Computed values

- titanium arsenide (Ti4As3) [I-43d], neutral Ti self-interstitial, 28-atom host supercell, As-rich regime: rMS-RPBEl (remark: doubtful: it includes the strain energy of another functional's geometry) defect formation enthalpy ΔHf 5.02 eV